DD-r²SCAN predicts that the N–vacancy complex (NO–VO) in α-Al2O3 (net spin 0 μB at charge +3 and 1 μB at charge +2, in a metastable form at charge +3) has a mass-weighted lattice relaxation ΔQ between the +3 and +2 charge states of 4.03 amu^½ Å and a maximum ionic displacement between the +3 and +2 charge states of 0.65 Å.
HSE06 on r²SCAN geometries predicts that a Ga atom (bonded to 5 O; to 6 O without the defect; 2.35 Å from the defect) at an O vacancy holding one H (charge +1; as H on metal; the missing O was bonded to 3 Ga; nearest metals Ga at 1.7 Å, Ga at 1.9 Å, Ga at 2.4 Å, Ga at 3.6 Å and Ga at 3.8 Å) in amorphous 1:4:1 indium-gallium-zinc oxide (remark: such values missed their lab check; a learned potential made the glass) has a gallium-71 quadrupolar coupling C_Q of 14.8 MHz.
ωB97M-V//ωB97X-D3(BJ) predicts that the gas-phase dissociation YCp2Br → YCp2 + Br (remark: not checked against measurements) has a dissociation energy at 0 K of 4.92 eV.
PBE0-D3(BJ)/SMD//B3LYP-D4 predicts that the aqueous cleavage of the Si-N bond of SiF2-NH in the ring SiF2NH(SiH2NH) (a cluster model of silicon nitride) by HF (3 further explicit waters, etchant at 1 mol/L, associative path) (remark: this method missed its lab check; in ωB97M-V/SMD it lies below a neighboring minimum, so is no barrier from that side) has a free energy at 25 °C of the second activated complex (2 hydrogen transfers) relative to the sum of the individual reactant free energies of 10.8 kJ/mol and a Gibbs free energy change from the isolated reactants to transition state 3 (silicon–nitrogen bond scission) at 25 °C of -68.6 kJ/mol.
TASK on r²SCAN geometries predicts that MgZnO2 (Pmc21) with W on 6.25% of the Mg sites (1.3×10²¹ cm⁻³) (ordered alloy, periodic array of neutral dopants, at the undoped r2SCAN lattice, site symmetry m, no spin-orbit coupling) (remark: not checked against measurements; another form is close in energy, and other methods may prefer it) has a calculated Ē(lowest majority-spin W d gap level) − E_VBM of 2.58 eV, a calculated bottom of the lowest majority-spin W d level in the gap (above the valence band edge) of 2.35 eV, a calculated maximum energy of the lowest majority-spin W d band in the gap relative to the valence band maximum of 2.63 eV, an occupancy of the lowest-lying majority-spin W d gap state of 100 % and a share on W of the lowest majority-spin W d level in the gap of 63 %.
r²SCAN+rVV10 predicts that the ligand transfer F* + HBr → Br* + HF, which hands Br to a top Zr atom (originally bonded to 6 F) on β-ZrF4(100) (1.54 nm² cell) (remark: not checked against measurements) has an energy of the most strongly bound state found relative to the separated reactants of -0.75 eV and a ΔE_rxn from the most strongly bound state found to the separated products of 0.99 eV.
r²SCAN predicts that ZrAl3 (I4/mmm) (D023 structure, in tension along [110], other stresses relaxed) has a dilatation at 1% applied strain in tension of 0.7 %, a dilatation at 2.5% applied strain in tension of 1.8 %, a dilatation at 5% applied strain in tension of 3.5 %, a dilatation at 7.5% applied strain in tension of 5.1 %, a dilatation at 10% applied strain in tension of 6.7 % and a dilatation at 12.5% applied strain in tension of 8.0 %.
HSE predicts that the F–Hf complex (FO–HfLa) in A-La2O3 (charge -1, spin 1/2, on the O site with 6 La at a mean 2.73 Å, about C1 symmetry, nucleus: La with 7 O at 2.30 to 2.90 Å, 3.7 Å from the atom with the most spin) (remark: the cell is far too small for this state; the isotropic part lacks core polarization) has an A_iso(¹³⁹La) of 16.3 MHz and a b(¹³⁹La) (A∥ = a_iso + 2b) of 6.64 MHz.
GGA-PBEsol gives V-doped rutile TiO2 (4 V on Ti sites and 1 Ti vacancy per 12 formula units) (lowest arrangement found, stress-free, space group P1, the ideal rutile cell's axes a ≤ b) (remark: not checked against measurements) a unit cell parameter a of 4.594 Å, a cell length b of 4.596 Å, a lattice parameter c of 2.912 Å, a V_cell/Z of 30.74 Å^3 and a maximum deviation of the cell angles from 90° of 0.1 degrees.
r²SCAN + T-matrix and Boltzmann transport gives a B interstitial (B(i)) in zincblende GaP (#216) (charge +1, no free-carrier scattering) (remark: this method missed its lab check on dopants that give free carriers; the defect's scattering is probably a little low) a κ_lat(300 K) at a defect concentration of 1×10¹⁷ cm⁻³ of 102 W m⁻¹ K⁻¹, a phononic thermal conductivity at 300 K with 1 × 10¹⁸ defects per cubic centimeter of 92.2 W m⁻¹ K⁻¹, a lattice heat conductivity for 1 × 10¹⁹ defects per cubic centimeter at 300 K of 61.0 W m⁻¹ K⁻¹, a κ_latt(300 K) at a defect concentration of 1×10²⁰ cm⁻³ of 29.4 W m⁻¹ K⁻¹ and a κ_lat(300 K) at a defect concentration of 1×10²¹ cm⁻³ of 11.9 W m⁻¹ K⁻¹.
r²SCAN predicts that the S–vacancy complex (SO–VO) in monoclinic HfO2 (in its lowest form at each charge) (remark: not checked against measurements) has an algebraically smallest eigenvalue of Pij, the elastic dipole tensor, in the 0 charge state (positive if the crystal expands) of -4.4 eV, a median of the three elastic dipole tensor eigenvalues for the defect with charge 0 (positive when the crystal tends to expand) of 4.1 eV and a largest eigenvalue of the defect force-dipole tensor at charge 0 (positive when the defect expands the lattice) of 20.5 eV.
r²SCAN predicts that cleavage through a sheet of Al on Cu sites in the (111) plane of Cu (Fm-3m) (9.04 Al per nm² or 1 per 2 primitive cells of the plane, neutral cell, cut between atomic planes 2.06 Å apart) has a traction at a rigid opening displacement of 0.25 Å of 17.4 GPa, a traction at a rigid opening displacement of 0.45 Å of 20.7 GPa, a traction at a rigid opening displacement of 0.65 Å of 19.6 GPa, a traction at a rigid opening displacement of 0.9 Å of 15.9 GPa, a traction at a rigid opening displacement of 1.4 Å of 9.17 GPa and a traction at a rigid opening displacement of 2.2 Å of 3.04 GPa.
r²SCAN+rVV10//rev-vdW-DF2 predicts that N2H4 adsorbed on PF3-precovered Ru(0001) with 2.9 PF3 per nm² (1.02 nm² cell) (remark: the same calculation in rev-vdW-DF2 missed its lab check on clean surfaces) has a ΔE_ads (negative for stable adsorption) of -2.18 eV and an adsorption energy penalty vs. the clean surface (positive = weaker binding) of -0.26 eV.
r²SCAN ΔSCF on r²SCAN+rVV10 geometries gives a surface Ni atom (bonded to 4 Si, and to O of the adsorbate; 0.2 Å above the adsorbate-free surface's top heavy atom) beside intact adsorbed Ti(OiPr)4 on bare NiSi(010), in the setting Pnma, whose b is the shortest axis (coverage 0.44 per nm²) (remark: its lab check passed, but had no case like this; the thin slab distorts; the surface is metastable, as it has a lower form; partly dissociated, with a bond stretched by over 18%; its calibration, in a metal, may not carry over) a Ni 2p3/2 binding energy (referenced to the Fermi level, calibrated to one measured line) of 852.99 eV.
r²SCAN+rVV10 on rev-vdW-DF2 geometries gives an ordered monolayer of the alcohol C18H38O (R-OH → RO* + ½ H2, R = octadecyl) on bare Rh(111) (5.36 molecules per nm², 1 per cell) (remark: not checked against measurements) a ΔE_rxn per molecule (vs uncoated surface + gas, negative if favourable) of -1.71 eV and a bare-surface work function Φ0 of 5.25 eV.
B3LYP-D4/C-PCM with no outer waters gives aqueous [Y(H2PO4)2(H2O)6]⁺ (square antiprismatic, singlet, ligand bound by 2 phosphoryl O, protonated at phosphoryl O ×4; ligand, in any protonation state: phosphate) a shortest phosphoryl O–Y bond of 2.305 Å, a longest Y–O_phosphoryl bond length of 2.341 Å, a shortest Y–O(aqua) bond length of 2.400 Å and a length of the longest yttrium–water bond of 2.435 Å.